Q: What does r2SCAN meta-GGA give for ordered Pt2AgIn0.5Ga0.5 (P4/mmm) (superlattice period 2 + 2)?
A: The V/N is 16 Å3/atom.